Simulation summary

Al4PSb3 [I-42m], on the lattice of Al4AsSb3 by DFT-r2SCAN => average nearest-neighbor distance ⟨d$_{NN}$⟩ 2.530 Å, average of the 4 shortest interatomic distances from the P site 2.436 Å
SrCaPb$_2$TeS$_3$ [No. 6], in the unit cell of SrCaSn$_2$TeS$_3$ by DFT-r2SCAN => average nearest-neighbor distance ⟨d$_{NN}$⟩ 2.880 Å, average of the 6 shortest interatomic distances from the Pb site 3.132 Å
W$_2$Co$_3$Cu [No. 166], in the unit cell of Nb$_2$Co$_3$Cu by DFT-PBEsol => average nearest-neighbor distance ⟨d$_{NN}$⟩ 2.483 Å, average of the 16 shortest interatomic distances from the W site 2.806 Å
Cd$_3$HgTe$_4$ [No. 160], +2.25% [1$\bar{1}$00] uniaxial strain, lateral dimensions fixed by DFT-HSE06 => average nearest-neighbor distance ⟨d$_{NN}$⟩ 2.859 Å, d$_{min}$(Te–first shell) 2.858 Å, maximum distance from Te to its first-shell neighbors 2.874 Å
Si$_7$C [No. 25], -2.4% [100] uniaxial strain, lateral dimensions fixed by DFT-r2SCAN => average nearest-neighbor distance ⟨d$_{NN}$⟩ 2.124 Å, d$_{min}$(Si–first shell) 1.931 Å, maximum distance from Si to its first-shell neighbors 2.391 Å
W2CuAl [Pmmm], on the lattice of Ti2CuAl by DFT-r2SCAN => average nearest-neighbor distance ⟨d$_{NN}$⟩ 2.666 Å, average of the 12 shortest interatomic distances from the W site 2.771 Å
Pb$_5$SSe$_3$Te [No. 107], -2.25% [001] uniaxial strain, lateral dimensions fixed by DFT-HSE06 => average nearest-neighbor distance ⟨d$_{NN}$⟩ 2.982 Å, d$_{min}$(Te–first shell) 3.113 Å, maximum distance from Te to its first-shell neighbors 3.225 Å
SnIn [No. 12], in the unit cell of AgIn by DFT-PBEsol => average nearest-neighbor distance ⟨d$_{NN}$⟩ 2.852 Å, average of the 10 shortest interatomic distances from the Sn site 2.997 Å
MnP-type VS, shear strain of +2.25% between the [001] and [100] directions by DFT-PBEsol => average nearest-neighbor distance ⟨d$_{NN}$⟩ 2.304 Å, d$_{min}$(S–first shell) 2.285 Å, maximum distance from S to its first-shell neighbors 2.498 Å
LaPd$_2$Au$_4$ [No. 139], in the unit cell of SrPd$_2$Au$_4$ by DFT-r2SCAN => average nearest-neighbor distance ⟨d$_{NN}$⟩ 2.790 Å, average of the 20 shortest interatomic distances from the La site 3.449 Å
Sr$_3$InO [No. 221], +2% equibiaxial strain in (001), other strain components zero by DFT-r2SCAN => average nearest-neighbor distance ⟨d$_{NN}$⟩ 2.844 Å, d$_{min}$(Sr–first shell) 2.601 Å, maximum distance from Sr to its first-shell neighbors 2.653 Å
CsRb2KS2 [P-4m2], +3.6% uniaxial strain along [100], other dimensions held by DFT-r2SCAN => average nearest-neighbor distance ⟨d$_{NN}$⟩ 3.365 Å, d$_{min}$(K–first shell) 3.312 Å, maximum distance from K to its first-shell neighbors 3.400 Å